compound; case; functional; remark; distance from the Nb atom to its nearest neighbour, S (charge +3) [Å]; displacement of the Nb atom from the lattice site (charge +3) [Å]; distance from the Nb atom to its nearest neighbour, S (charge +2) [Å]; displacement of the Nb atom from the lattice site (charge +2) [Å]
B1 PbS; Nb_Pb; DD-RSH-CAM; this charge state isn't settled; 2.46; 0.00; 2.53; 0.00